Simulation summary

- EuGeIn₂Si (space group I4mm): DFT-PBE total magnetic moment per atom 1.41 μB/atom
- BP₂Sc (space group Amm2): DFT-PBEsol unit-cell edge length a 16.96 Å, cell length b 5.425 Å, unit-cell parameter c 5.381 Å, density 3.159 g/cm^3, ⟨d_NN⟩ 2.039 Å, shortest B nearest-neighbour distance 1.838 Å